EAM (force field) run on tetragonal FeCo4Al5 [#123] finished: G_VRH = 33.84 GPa, VRH Young's modulus = 93.21 GPa, stiffness matrix element C11 = 141.4 GPa, stiffness matrix element C12 = 119.8 GPa, stiffness matrix element C13 = 119.4 GPa, stiffness matrix element C33 = 137.6 GPa
PET-MAD-S 1.6 (machine-learned potential) run on monoclinic Sc2BiTe [#12] finished: G_VRH = 33.24 GPa, VRH Young's modulus = 84.00 GPa, VRH Poisson's ratio = 0.263, longitudinal wave speed c_L in a polycrystal = 3.924 km/s, aggregate shear-wave velocity V_S = 2.224 km/s, Debye temperature derived from elastic moduli = 247.4 K
vdW-DF3-opt1 run on CuAu-type copper indium sulfide finished: G_VRH = 25.11 GPa, VRH Young's modulus = 67.76 GPa, stiffness matrix element C11 = 120.3 GPa, stiffness matrix element C12 = 41.49 GPa, stiffness matrix element C13 = 64.38 GPa
PET-MAD-S 1.6+D3(BJ) (machine-learned potential) run on monoclinic ScBi2SbSe6 [#8] finished: G_VRH = 21.95 GPa, VRH Young's modulus = 54.52 GPa, VRH Poisson's ratio = 0.242
PET-OMat-S (machine-learned potential) run on ZrVCo [Imma] finished: G_VRH = 49.56 GPa, VRH Young's modulus = 134.5 GPa, highest phonon frequency at q = 0 for the cell used in the calculation = 300.4 cm^-1, VRH Poisson's ratio = 0.357, longitudinal wave speed c_L in a polycrystal = 5.499 km/s, aggregate shear-wave velocity V_S = 2.593 km/s
MEAM (force field) run on monoclinic MnFe3Ni6 [#11] finished: G_VRH = 71.48 GPa, VRH Young's modulus = 188.9 GPa, VRH Poisson's ratio = 0.322, longitudinal wave speed c_L in a polycrystal = 5.709 km/s, aggregate shear-wave velocity V_S = 2.928 km/s, Debye temperature derived from elastic moduli = 433.3 K
SevenNet-0 (machine-learned potential) run on monoclinic NiAuSn3 [#14] finished: G_VRH = 7.42 GPa, VRH Young's modulus = 21.47 GPa, VRH Poisson's ratio = 0.446, longitudinal wave speed c_L in a polycrystal = 2.826 km/s, aggregate shear-wave velocity V_S = 0.884 km/s, Debye temperature derived from elastic moduli = 108.0 K
DFT (PBEsol) run on rhombohedral MgAlInSnO6 [#146] finished: G_VRH = 84.19 GPa, VRH Young's modulus = 218.0 GPa, stiffness matrix element C11 = 323.6 GPa, stiffness matrix element C12 = 140.5 GPa, stiffness matrix element C13 = 104.4 GPa, stiffness matrix element C33 = 264.8 GPa
PET-OMat-S (machine-learned potential) run on orthorhombic Pt2Ni3Cu2Al7 [#38] finished: G_VRH = 52.63 GPa, VRH Young's modulus = 141.6 GPa, highest phonon frequency at q = 0 for the cell used in the calculation = 338.9 cm^-1, VRH Poisson's ratio = 0.345, longitudinal wave speed c_L in a polycrystal = 5.297 km/s, aggregate shear-wave velocity V_S = 2.577 km/s
EAM (force field) run on FeNi4 [I4/m] finished: G_VRH = 72.89 GPa, VRH Young's modulus = 190.4 GPa, VRH Poisson's ratio = 0.306, longitudinal wave speed c_L in a polycrystal = 5.466 km/s, aggregate shear-wave velocity V_S = 2.887 km/s, Debye temperature derived from elastic moduli = 431.6 K
DFT (PBEsol) run on rhombohedral Al2B3P4As [#160] finished: G_VRH = 73.96 GPa, VRH Young's modulus = 182.7 GPa, stiffness matrix element C11 = 220.7 GPa, stiffness matrix element C12 = 49.64 GPa, stiffness matrix element C13 = 52.17 GPa
MACE-MPA-0 (machine-learned potential) run on orthorhombic Ba2Cu3O5 [#71] finished: G_VRH = 34.65 GPa, VRH Young's modulus = 89.40 GPa, VRH Poisson's ratio = 0.290, longitudinal wave speed c_L in a polycrystal = 4.322 km/s, aggregate shear-wave velocity V_S = 2.350 km/s, Debye temperature derived from elastic moduli = 320.6 K